Computed values

| compound | case | theory | remark | C_Q (e²qQ/h) of ⁷¹Ga [MHz] |
|---|---|---|---|---|
| amorphous In-Ga oxide (In:Ga = 1:5) | Ga atom (bonded to 5 O; to 4 O without the defect; 3.97 Å from the defect) at interstitial H (charge -1; as a hydroxyl; nearest metals Ga at 2.2 Å, In at 2.6 Å, Ga at 2.8 Å, Ga at 2.8 Å and Ga at 3.1 Å) | LAK on r2SCAN geometries | such values missed their lab check; a learned potential made the glass; metals trap two of the electrons, and in HSE06 such forms are almost never as stable as charge +1; includes a lasting rearrangement of the glass | 10.0 |
| a-Ga-Zn-O (cation ratio Ga:Zn = 5:1) | Ga atom (bonded to 5 O at 1.89 to 1.97 Å), pristine structure from quench run 3 | LAK on r2SCAN geometries | such values missed their lab check; a learned potential made the glass | 17.7 |